Computed values

crystal	case	theory	remark	vertical emission energy for radiative hole capture at charge state -2 [eV]	vertical excitation energy from the VBM to the defect level, initial charge state -1 [eV]
monoclinic hafnia	Ni(Hf), μ_tot(q = -1) = 1 μB, μ_tot(q = -2) = 2 μB	r²SCAN	the spin is unsure; the host also self-traps holes; such energies were too low in their lab check	0.29	2.28